DFT results

Compound  Space group  System  Method  Result  experimental value
Mg8SnSi2Ge  I4/mmm  -  optB88-vdW  mixing energy relative to Mg4SiGe and Mg4SnSi in the P4/mmm structure 2.202 meV/atom  -
YTaSe6  Pm, #6  -  PBE+D3(BJ)  mean atomic volume 22.8 Å³/atom  -
V6Ni16Si7 G-phase  -  Ge_Si (site 2 of 2), 1/7 substitution  PBE  average DOS within approximately ±0.4 eV of the Fermi level 0.929 states/eV per atom; spin polarization near the Fermi level 19.14 %; total spin moment ms of the cell 7.945 μ_B; maximum spin magnetic moment on a single atom 0.964 μ_B  -
beta-silicon nitride(0001) surface  -  d_slab = 4.4 Å  HSE06@PBE  calculated direct gap Eg,dir 2.752 eV  bulk Si3N4 (c (cubic), Fd-3m): band gap 4.8 eV
FeIrMn2  Fm-3m, #225  neutral Ir_Fe, calculated in a cell of 32 atoms  LAK  average DOS within approximately ±0.4 eV of the Fermi level 0.996 states/eV per atom; spin polarization near the Fermi level -8.82 %; total spin moment ms of the cell 78.09 μ_B; maximum spin magnetic moment on a single atom 3.473 μ_B  -
GeSi3  C2/m, #12  -  vdW-DF-cx  calculated direct gap Eg,dir 0.789 eV  -
MgCdZn2S4(11-20) surface  P3m1, #156  d_slab = 4.0 Å  PBE  E_surf 0.31 J/m2  -
GeNiSi  F-43m  (110) surface, 9.9 Å film  PBE  average DOS within approximately ±0.2 eV of the Fermi level 0.353 states/eV per atom  -